Simulation summary

According to r2SCAN+rVV10, the etch step (*Si)2SiCl2 + Cl2(g) → (*Si)SiCl3 + *SiCl (Cl2 breaking the Si-Si back bond; once the site has reacted with 1 Cl2) on chlorine-passivated Si₀.₅Ge₀.₅(100)-2×1 surface with a single Cl bonded to every dimer atom (initial d(Si–Cl) = 2.04 and 2.06 Å, d(Si–Si) = 2.33 and 2.33 Å at the reacting Si, 2.33 Å bond cleaved, 1.22 nm² supercell) (remark: includes the strain of a crowded layer; one random arrangement of the alloy) has a Δμ⊥ per cell (initial surface → TS, outward positive) of -0.04 e Å and an out-of-plane dipole change per cell with the reaction products still adsorbed (relative to the surface before reaction, positive outwards) of -0.02 e Å. At the r2SCAN+rVV10 level, the etch step (*Si)2(*SiH)SiH + H(g) → (*Si)(*SiH)SiH2 + *Si• (H• breaking the Si-Si back bond; biaxially strained by +2%) on dimerized Si(100)-(2×1) with one terminal Si-H bond per dimer atom (1.23 nm² surface cell) shows an out-of-plane dipole change per cell with the reaction products still adsorbed (relative to the surface before reaction, positive outwards) of -0.02 e Å. According to r2SCAN+rVV10, the etch step (*O)SiF3 + HF(g) + NH3(g) → *OH + NH3(g) + SiF4(g) (HF breaking the last Si-O back bond, with NH3 as the proton's relay; once the site has reacted with 2 HF) on SiO₂ (amorphous, F coverage 4.1 nm⁻²) (reaction site: Si, initial bonds to F: 1.56, 1.57 and 1.57 Å, to O: 1.60 Å, bond broken: 1.60 Å, cell area: 1.45 nm²) (remark: one patch of a glass that a learned potential made; one site of one small amorphous model; the surface is metastable, as it has a lower form) has a dipole moment change Δμz per cell (z pointing out of the surface, after minus before the step, any volatile product removed) of 0.17 e Å.